Calculated properties

wurtzite MgSe [P6_3mc], uniaxial [11-20] strain of -0.75% by SevenNet-0+D3(BJ) (machine-learned potential) => cell volume per atom 25.9 Å³/atom
elpasolite Cs2NaInCl6 by LDA => cell volume per atom 27.2 Å³/atom
ZrTaN [P4/nmm] by BEEF-vdW => DOS within ~0.4 eV of EF 0.463 states/eV per atom
BaSrCa2O2Se2 [P3m1] by r2SCAN => cell volume per atom 26.3 Å³/atom
HfScB4 [P6/mmm] by revTPSS => cell volume per atom 9.8 Å³/atom
NbAs2 [C2/m], +1% equibiaxial strain in (001) by r2SCAN => lowest optical phonon frequency at Γ (imaginary shown as negative) 133.1 1/cm
LiAgSO4 [I-4] by TM (remark: doubtful) => direction-averaged hole mass mh (harmonic mean) 8.002 m0
LiInSeS [I212121] by DD-r2SCANH => calculated electronic band gap 3.54 eV
AgCuIn2S2Te2 [C2] by r2SCAN (remark: without LO-TO splitting) => maximum zone-center phonon frequency (no LO-TO splitting) 284 1/cm
ScCu5 [P6/mmm] by LDA => calculated electronic band gap 0.00 eV
MoWGe4 [Cmmm] by PBEsol (remark: without LO-TO splitting) => maximum zone-center phonon frequency (no LO-TO splitting) 271 1/cm
NaTaO2 [P63/mmc] by PBEsol => stiffness matrix element C13 57.38 GPa, stiffness matrix element C33 258.9 GPa, stiffness matrix element C44 79.80 GPa, Hill-averaged Poisson ratio 0.220, polycrystalline longitudinal elastic wave velocity vl 5.898 km s⁻¹, transverse acoustic velocity vT in polycrystalline form 3.533 km s⁻¹
Al4P3As [R3m], -1.5% equibiaxial strain in (0001) by r2SCAN => strain perpendicular to the (0001) plane 0.769 %
AgBiO2 [P21/m] by r2SCAN => ΔE (vs. C2/m phase) -37.69 meV atom⁻¹
InSbGeTe4 [R3m], -1% equibiaxial strain in (0001) by rVV10 => strain energy per atom 1.355 meV atom⁻¹, average in-plane stress (σxx + σyy)/2 (tensile > 0) -0.686 GPa
Ba3SrCu4Sb4 [C2/m] by r2SCAN+SOC (remark: doubtful: it includes the strain energy of another functional's geometry) => ΔHf -0.83 eV/atom
W3MoS3Se5 [P3m1] by rVV10 (remark: without LO-TO splitting) => maximum zone-center phonon frequency (no LO-TO splitting) 394 1/cm
YScSb2 [R-3m] by LDA => DOS within ~0.2 eV of EF 0.173 states/eV per atom, average band velocity magnitude at EF 7.268 10⁵ m/s
Hf2TiSe3S3 [P1] by r2SCAN+D3(BJ) => cell volume per atom 22.8 Å³/atom
Cd5PbSe6 [C2/m] by PET-OMAD-S (machine-learned potential) => bulk modulus B 62 GPa
SrIrRhO6 [P312] by r2SCAN => stiffness matrix element C44 38.08 GPa, highest spin moment of any atom 0.843 Bohr magnetons
Pd2AuCu [P4/mmm] by MACE-MPA-0 (machine-learned potential) => stiffness matrix element C44 85.02 GPa, Hill-averaged Poisson ratio 0.358, polycrystalline longitudinal elastic wave velocity vl 3.977 km s⁻¹, transverse acoustic velocity vT in polycrystalline form 1.871 km s⁻¹, θD from the mean sound velocity 252.3 K
TaMo3 [Immm], strained +4.5% in shear between [010] and [001] by HSE06 => calculated electronic band gap 0.00 eV
Cu2HgSiSTe2Se [Cm] by MS-PBEl => calculated electronic band gap 0.22 eV